First-principles data

- orthorhombic Cu₂Sr₃O₅ (space group Immm, #71): r2SCAN Vzz at the Cu nucleus -0.90 ×10²¹ V/m², asymmetry parameter η of the Cu EFG tensor 0.16, magnitude of e²qQ/h at the Cu site 4.80 MHz, highest Cu NQR frequency 2.41 MHz